Calculated properties

Within unimolecular rate theory on ωB97M-V//PBE0-D3(BJ), gaseous Al(CH3)Br2 (10 Pa in 100 Pa of N2) (remark: this method missed its lab check on main-group rates) is found to have a log10 of the upper limit to the total single-step unimolecular decomposition rate in s⁻¹ at 100 °C of -31.4.